Simulation summary

Formula & System & Method & Remark & Result \\
\hline
α-cristobalite SiO$_2$(101) slab bearing 4.9 single silanols (≡Si-OH) per square nanometer of surface & band of the O-H stretch of OH bonded to Si (2 modes per cell) at the reacting site after the step O-SiMe3* + WF6 → O-WF5* + SiMe3F (earlier: SiMe3(NMe2) binds at O-H and loses NMe2 as HNMe2), A$_{cell}$ = 1.6 nm² & rev-vdW-DF2 & such values missed their lab check in r2SCAN+rVV10; the product may have lower forms & ω$_{harm}$ (intensity-weighted mean) 3682 cm⁻¹ \\
monoclinic hafnia & oxygen vacancy neighboring a carbon dopant on an oxygen site, at O sites with 4 Hf neighbors (average 2.20 Å) and 3 Hf neighbors (average 2.08 Å), spin moment 0 μB in the +2 charge state and 1 μB in the +1 charge state, with the +1 charge state in a metastable structure & r2SCAN & it has rearranged away from the named sites; one charge is never the lowest (negative U); one vibration describes it poorly; the host also self-traps holes; such values missed their lab check & emission linewidth at 0 K for hole capture by the +1 charge state 0.48 eV \\